DFT results

Task: estimate the RPBE//rev-vdW-DF2 result for HF adsorbed on Al/Cu-terminated η2-CuAl(001) (axes b < c < a) (remark: the same calculation in rev-vdW-DF2 missed its lab check on binding energies).
Answer: G_ads (harmonic), 10 Pa, 200 °C 0.86 eV, G_ads (harmonic), 10 Pa, 300 °C 1.07 eV and G_ads (harmonic), 10 Pa, 400 °C 1.28 eV

Task: estimate the RPBE//rev-vdW-DF2 result for the cyclo[C(CH₂)CHCHCHCH] surface species on rhodium (100) (remark: the same calculation in rev-vdW-DF2 missed its lab check on binding energies).
Answer: G_ads (harmonic), 10 Pa, 200 °C -0.95 eV, G_ads (harmonic), 10 Pa, 300 °C -0.66 eV and G_ads (harmonic), 10 Pa, 400 °C -0.37 eV

Q: What does rev-vdW-DF2 give for AlH₂(CH₃) adsorbed on the Al/Cu-terminated (101) surface of θ-CuAl₂ (remark: this method missed its lab check on binding energies)?
A: The G_ads (harmonic), 10 Pa, 200 °C is -0.32 eV, the G_ads (harmonic), 10 Pa, 300 °C is -0.06 eV and the G_ads (harmonic), 10 Pa, 400 °C is 0.20 eV.

Q: What does RPBE//rev-vdW-DF2 give for ZrBr₃* on Al-terminated D0₂₃ (tI16) ZrAl₃(110) (remark: the same calculation in rev-vdW-DF2 missed its lab check on binding energies)?
A: The G_ads (harmonic), 10 Pa, 200 °C is -0.51 eV, the G_ads (harmonic), 10 Pa, 300 °C is -0.23 eV and the G_ads (harmonic), 10 Pa, 400 °C is 0.05 eV.